Calculated properties

Al3LaNi2 (P6/mmm), substitutional strontium impurity at the lanthanum site, substitution level 1/9 by HSE06 => average DOS within approximately ±0.4 eV of the Fermi level 0.492 states/eV per atom
Ga9Mg2Zn (P4/mmm), neutral magnesium self-interstitial, 24-atom host supercell by HSE06 => average DOS within approximately ±0.4 eV of the Fermi level 0.267 states/eV per atom
AlRu4 (I4/m) by r²SCAN => average DOS within approximately ±0.4 eV of the Fermi level 1.132 states/eV per atom
Ag2Pd2Sr7 (Imm2), neutral vacant strontium site (next to 3 Ag and 2 Pd), 33-atom host supercell by PBEsol (remark: doubtful: a label or description may not fit the structure that was computed) => average DOS within approximately ±0.4 eV of the Fermi level 0.558 states/eV per atom
CuCo2Sn2 (P2/c), Pt substituting for Co (11-fold site), 1 in 12 by PBEsol (remark: doubtful: it relaxed to a cell whose proportions differ from the given one's by over 8%) => average DOS within approximately ±0.4 eV of the Fermi level 0.689 states/eV per atom, spin polarisation of the electronic states near the Fermi level -9.81 %, cell spin magnetic moment 2.547 μ_B, max. atomic spin moment ms 0.378 μ_B
Ga5LaRh (P4/mmm) by MS-B86bl => average DOS within approximately ±0.4 eV of the Fermi level 0.336 states/eV per atom
Al3FeZr2 (R-3m), neutral vacant iron site, 24-atom host supercell by r²SCAN (remark: doubtful) => average DOS within approximately ±0.4 eV of the Fermi level 0.680 states/eV per atom, cell spin magnetic moment 3.401 μ_B
La4Ni3O8 (I4/mmm), P substituting for Ni (site 2 of 2), 1 in 6 by HSE06 => average DOS within approximately ±0.4 eV of the Fermi level 0.067 states/eV per atom, spin polarisation of the electronic states near the Fermi level 61.27 %, cell spin magnetic moment 5 μ_B, max. atomic spin moment ms 1.295 μ_B
Cu2InPd8 (C2/m) by SOGGA => average DOS within approximately ±0.4 eV of the Fermi level 0.996 states/eV per atom
Al5InSc6 (Immm), neutral antisite indium on the aluminum sublattice (site 1 of 3), 24-atom host supercell by LDA => average DOS within approximately ±0.4 eV of the Fermi level 0.592 states/eV per atom
AuCu2Mg (P4/mmm), neutral interstitial nitrogen, 32-atom host supercell by PBEsol => average DOS within approximately ±0.4 eV of the Fermi level 0.318 states/eV per atom
CGeSi2 (Cm) by GFN1-xTB (tight binding) => average DOS within approximately ±0.4 eV of the Fermi level 0.120 states/eV per atom
HfLaRh2 (P4/mmm), neutral antisite lanthanum on the hafnium sublattice, 32-atom host supercell by r2SCAN+D3(BJ)-ATM => average DOS within approximately ±0.4 eV of the Fermi level 0.721 states/eV per atom
Au2RuY3 (P4/mmm), neutral antisite gold on the yttrium sublattice (8-fold site), 24-atom host supercell by PBEsol => average DOS within approximately ±0.4 eV of the Fermi level 0.543 states/eV per atom
CGeSi6 (Pmm2) by AM05 => average DOS within approximately ±0.4 eV of the Fermi level 0.087 states/eV per atom
A15 PdV3 (Pm-3n), substitutional platinum impurity at the vanadium site, substitution level 1/24 by LDA => average DOS within approximately ±0.4 eV of the Fermi level 1.283 states/eV per atom
Ga2PTi6 (P-62m) by HSE06 => average DOS within approximately ±0.4 eV of the Fermi level 0.609 states/eV per atom
epsilon-NNi3, substitutional tin impurity at the nickel site, substitution level 1/18 by HSE06 => average DOS within approximately ±0.4 eV of the Fermi level 0.273 states/eV per atom
PbPt5Si (P4/mmm), substitutional arsenic impurity at the silicon site, substitution level 1/4 by SG4 => average DOS within approximately ±0.4 eV of the Fermi level 0.251 states/eV per atom
AlHf5Sn2 (C2/c), substitutional tantalum impurity at the hafnium site (15-fold site), substitution level 1/20 by HISS => average DOS within approximately ±0.4 eV of the Fermi level 0.550 states/eV per atom
Cu6Zn5Ge (P2/m), Ni substituting for Cu (next to 4 Cu, 2 Ge and 6 Zn), 1 in 12 by BEEF-vdW => average DOS within approximately ±0.4 eV of the Fermi level 0.270 states/eV per atom
La2Sc2Ge2C (I4/mmm) by BEEF-vdW (remark: doubtful: the average over energy may be far from the value at the Fermi level itself, and can even change the other way) => average DOS within approximately ±0.4 eV of the Fermi level 0.340 states/eV per atom
Co2Lu4Sn5 (C2/m) by LDA => average DOS within approximately ±0.4 eV of the Fermi level 0.616 states/eV per atom
Al3C4Y5 (P4/mbm), substitutional phosphorus impurity at the carbon site (next to 1 Al), substitution level 1/16 by BLYP => average DOS within approximately ±0.4 eV of the Fermi level 0.329 states/eV per atom
Al6CoRh2Ru3 (C2/m) by r²SCAN (remark: doubtful: the average over energy may be far from the value at the Fermi level itself, and can even change the other way) => average DOS within approximately ±0.4 eV of the Fermi level 0.371 states/eV per atom
TiCuAl4 (I4/mmm), W substituting for Ti, 1 in 4 by PBEsol => average DOS within approximately ±0.4 eV of the Fermi level 0.608 states/eV per atom
La4PtS2Se (P2/m), substitutional bromine impurity at the sulfur site (site 1 of 2), substitution level 1/8 by r²SCAN => average DOS within approximately ±0.4 eV of the Fermi level 0.645 states/eV per atom
K3O9PbTa2 (P-3m1), neutral vacant oxygen site (next to 1 Pb and 1 Ta), 30-atom host supercell by PBEsol => average DOS within approximately ±0.4 eV of the Fermi level 0.006 states/eV per atom
Cu2GeS3 (Imm2), substitutional chlorine impurity at the sulfur site (next to 3 Cu and 1 Ge), substitution level 1/15 by HSE06 => average DOS within approximately ±0.4 eV of the Fermi level 0.086 states/eV per atom
Sc2MoAl3 (R-3m) by r²SCAN => average DOS within approximately ±0.4 eV of the Fermi level 0.667 states/eV per atom
Ge4Pd2Sc3 (C2/m) by r2SCAN+D3(BJ)-ATM => average DOS within approximately ±0.4 eV of the Fermi level 0.367 states/eV per atom
Nb5Si3 (Fmmm), substitutional antimony impurity at the silicon site (site 3 of 3), substitution level 1/12 by PBEsol => average DOS within approximately ±0.4 eV of the Fermi level 0.471 states/eV per atom